At the CHGNet 0.3.0 (machine-learned potential) level, Np (neptunium) (Im$\bar{3}$m) shows a relative energy E$_{rel}$ (reference: Pnma structure) of 285.6 meV atom⁻¹.
According to HSE06, AlLaS$_3$ (R$\bar{3}$c) (remark: doubtful: the cell is unstable against strain in DFT) has a Voigt–Reuss–Hill shear modulus of 32.29 GPa, a Young's modulus E in the Hill approximation of 86.46 GPa, an elastic stiffness coefficient c$_{11}$ of 145.6 GPa, an elastic stiffness coefficient c$_{12}$ of 84.54 GPa, an elastic stiffness coefficient c$_{13}$ of 55.20 GPa and an elastic stiffness coefficient c$_{33}$ of 130.3 GPa.
According to PBEsol, CrZr$_2$HfC$_4$ (P$\bar{1}$) (ordered P$\bar{1}$ structure) has a formation energy per atom of -0.57 eV per atom.
According to PBEsol, Ag2CuPO4 (P1) has a formation energy per atom of -1.13 eV per atom.
According to HSE06, BaEu4Y4 (I4/mmm) has a formation energy per atom of 0.19 eV per atom.
According to PBEsol, Mn2Ru2PtNi3 (C2/m) has an average nearest-neighbor distance at the 12-coordinate Ru site of 2.590 angstrom.
At the HISS level, PtSeO$_4$ (Cmcm) shows an average electron effective mass of 0.49 m_0.
According to r2SCAN, AlGaWO6 (P-31c) has an elastic stiffness coefficient c$_{13}$ of 132.0 GPa, an elastic stiffness coefficient c$_{33}$ of 322.2 GPa, an elastic stiffness coefficient c$_{44}$ of 116.2 GPa, a ν$_H$ of 0.277, a longitudinal sound velocity v$_l$ (polycrystalline) of 7.312 km s⁻¹ and a polycrystalline shear wave velocity of 4.060 km s⁻¹.
According to optPBE-vdW, CrPSiO (Pmc2$_1$) (++−− spin pattern) has a net magnetization of 0.00 μB per atom.
According to LAK, WAu3 (Pmmn) (+1.5% uniaxial strain along [010]) has a theoretical band-gap energy of 0.00 eV.
According to SevenNet-0 (machine-learned potential), Mo$_6$Ta$_2$Ti (P$\bar{3}$1m) has a cell volume per atom of 16.5 Å³ per atom.
At the TPSS level, BiSr$_2$SbO$_4$BrCl (Pm) shows an average electron effective mass of 0.93 m_0.
According to MACE-MPA-0 (machine-learned potential), Ga$_3$Fe$_4$Si (Im$\bar{3}$m) has a formation energy per atom of -0.13 eV per atom.
According to LDA, NbSeS (P$\bar{3}$m1) (P$\bar{3}$m1 configuration, 25% heteroatomic pairs) has a density of states within about 0.4 eV of the Fermi energy of 0.554 states/eV per atom.
According to r2SCAN, cubic indium digermanate ((111) plane strained biaxially by +0.75%) has a strain energy of 0.954 meV atom⁻¹ and a half-trace of the in-plane stress tensor (compression negative) of 2.242 GPa.
According to HSE06, MgZnPb4Sn2Se4S4 (Pm) (at 2 GPa) has a theoretical band-gap energy of 0.49 eV.